Calculated properties

Calculations on gaseous [AlMe2I]2 with PBE0-D3(BJ) yield an electric dipole moment of 0.00 D, a HOMO eigenvalue of -7.42 eV, a computed E_gap (HOMO-LUMO) of 6.91 eV, an E_ZPE of 382.2 kJ/mol, a standard absolute molar entropy, 298 K of 548 J/(mol K) and a harmonic ν̃ of the most intense IR band of 719 1/cm.
Calculations on an isolated pair of neutral Mg and As atoms (lowest electronic state found, positive if the As end is positive) with scalar-relativistic r²SCAN yield a dipole moment at a separation of 1.1 Å of -1.82 D, a dipole moment at a separation of 1.2 Å of -2.14 D, a dipole moment at a separation of 1.3 Å of -2.57 D, a dipole moment at a separation of 1.4 Å of -3.12 D, a dipole moment at a separation of 1.5 Å of -3.73 D and a dipole moment at a separation of 1.6 Å of -3.20 D.
Calculations on gaseous SiH2ClN(C(CH3)(NCH3))(CH3) with ωB97X-D3(BJ) yield a dipole moment μ of 6.37 D.
Calculations on gaseous GeMe3(OSiMe3) with PBE0-D3(BJ) yield an electric dipole moment of 1.36 D, a HOMO eigenvalue of -7.50 eV, a computed E_gap (HOMO-LUMO) of 7.16 eV, an E_ZPE of 591.6 kJ/mol, a standard absolute molar entropy, 298 K of 538 J/(mol K) and a harmonic ν̃ of the most intense IR band of 999 1/cm.
Calculations on an isolated pair of neutral Mg and La atoms (lowest electronic state found, positive if the La end is positive) with scalar-relativistic r²SCAN yield a dipole moment at a separation of 0.6 Å of 3.04 D, a dipole moment at a separation of 0.7 Å of 1.80 D, a dipole moment at a separation of 0.8 Å of 3.45 D, a dipole moment at a separation of 0.9 Å of 4.40 D, a dipole moment at a separation of 1 Å of 4.77 D and a dipole moment at a separation of 1.1 Å of 4.61 D.
Calculations on gaseous LaCl2(NiPr2) with PBE0-D3(BJ) yield an electric dipole moment of 4.57 D, a HOMO eigenvalue of -6.41 eV, a computed E_gap (HOMO-LUMO) of 4.73 eV, an E_ZPE of 511.8 kJ/mol, a standard absolute molar entropy, 298 K of 524 J/(mol K) and a harmonic ν̃ of the most intense IR band of 1215 1/cm.
Calculations on gaseous NbCl4(OMe) with PBE0-D3(BJ) yield an electric dipole moment of 4.08 D, a HOMO eigenvalue of -8.63 eV, a computed E_gap (HOMO-LUMO) of 5.39 eV, an E_ZPE of 124.9 kJ/mol, a standard absolute molar entropy, 298 K of 440 J/(mol K) and a harmonic ν̃ of the most intense IR band of 1188 1/cm.
Calculations on the Mn + Au system (two neutral atoms in free space) (lowest electronic state found, positive when Au carries the partial positive charge) with scalar-relativistic r²SCAN yield a dipole moment at a separation of 2.2 Å of -1.49 D.